| Formula | Space group | System | Functional | Remark | Formation energy [eV] |
|---|---|---|---|---|---|
| ordered Sn0.5Ge0.5 | R3m, No. 160 | neutral tin vacancy (V_{Sn}) (site 4 of 7), 42-atom cell, Sn-rich | rev-vdW-DF2 | doubtful: it includes the strain energy of another functional's geometry | 0.0 |
| TiV2MoN4 | P3m1, No. 156 | neutral vanadium vacancy (Vac_{V}) (site 1 of 2), 32-atom cell, from the pure elements | r²SCAN | - | 4.2 |
| Zr8C4O3 | C2/m, No. 12 | neutral oxygen vacancy (V_{O}) (site 1 of 2), 30-atom cell, from the pure elements | HSE | doubtful: it includes the strain energy of another functional's geometry | 4.8 |
| YScIn2N4 | Cmmm, No. 65 | neutral oxygen interstitial (O_{i}), 32-atom cell, from the pure elements | r²SCAN+D3(BJ)-ATM | - | 0.2 |
| In4AlP4Sb | Cm, No. 8 | neutral indium vacancy (V_{In}) (site 1 of 4), 30-atom cell, from the pure elements | r²SCAN | - | 4.3 |
| MgCuP | F-43m, No. 216 | neutral phosphorus vacancy (V_{P}), 24-atom cell, from the pure elements | SCAN+rVV10 | doubtful | 1.9 |
| TiAu9 | C2/m, No. 12 | neutral gold vacancy (V_{Au}) (site 2 of 5), 30-atom cell, Au-rich | MACE-MPA-0 (machine-learned potential) | - | 0.5 |
| KCr4O8 | I4/m, No. 87 | neutral chromium vacancy (V_{Cr}), 26-atom cell, from the pure elements | SOGGA | doubtful: it includes the strain energy of another functional's geometry | 5.3 |
| AgAuS2 | C2/m, No. 12 | neutral gold vacancy (V_{Au}), 36-atom cell, from the pure elements | PET-OMAD-S (machine-learned potential) | - | 1.7 |
| Mg2VO3 | C2/m | neutral O vacancy (next to 3 Mg and 3 V), 48-atom cell, from the pure elements | GGA-PBEsol | - | 5.2 |
| Pd3Ge | I4/mcm | neutral Ge vacancy, 32-atom cell, Ge-rich | PET-OMat-S (machine-learned potential) | - | 2.4 |
| HfAuAg | I4mm, No. 107 | neutral carbon interstitial (C_{i}), 27-atom cell, from the pure elements | r²SCAN | - | 2.0 |
| In5AlSb6 | P-4m2 | neutral In vacancy (site 1 of 3), 24-atom cell, from the pure elements | r²SCAN | doubtful | 2.9 |
| Sr3Ca3As4P2 | P-62m | neutral P-on-As antisite, 36-atom cell, from the pure elements | MACE-MPA-0 (machine-learned potential) | - | 0.0 |
| ordered Zr0.2Ti0.8Fe | P4/mmm, No. 123 | neutral titanium vacancy (V_{Ti}) (site 1 of 2), 40-atom cell, from the pure elements | GGA-PBEsol | - | 4.3 |
| Al5AsSb4 | Imm2 | neutral O interstitial, 50-atom cell, from the pure elements | r²SCAN+D3(BJ)-ATM | doubtful: it includes the strain energy of another functional's geometry | -1.6 |
| Pt2S3 | R-3m, No. 166 | neutral sulfur vacancy (V_{S}) (site 3 of 3), 40-atom cell, Pt-rich | rVV10 | - | 1.0 |
| HfZrTiPdNi3As4 | P1 | neutral As vacancy (7-fold site), 33-atom cell, from the pure elements | TM | doubtful: it includes the strain energy of another functional's geometry | 4.1 |
| HfZr3Ti4N4 | Pm, No. 6 | neutral zirconium interstitial (Zr_{i}), 24-atom cell, from the pure elements | vdW-DF3-opt2 | doubtful: it includes the strain energy of another functional's geometry | 4.3 |
| Zr3Ta4C7 | P1, No. 1 | neutral carbon interstitial (C_{i}), 42-atom cell, from the pure elements | PET-OMAD-S (machine-learned potential) | - | 3.5 |
| YLuSc2O6 | R3, No. 146 | neutral scandium vacancy (V_{Sc}) (site 2 of 2), 40-atom cell, from the pure elements | PET-OMat-S (machine-learned potential) | - | 12.8 |
| Ca6Au5Cu | C2/m, No. 12 | neutral copper antisite on the gold site (Cu_{Au}) (site 3 of 3), 36-atom cell, from the pure elements | r²SCAN+SOC | doubtful: it includes the strain energy of another functional's geometry | 1.6 |
| Sc4TiAl3 | P4/mmm, No. 123 | neutral titanium antisite on the aluminum site (Ti_{Al}) (site 1 of 3), 32-atom cell, from the pure elements | r²SCAN | doubtful: it includes the strain energy of another functional's geometry | 1.9 |
| ZnP2O4H4 | Pmma | neutral Zn vacancy, 44-atom cell, from the pure elements | rVV10 | - | 6.4 |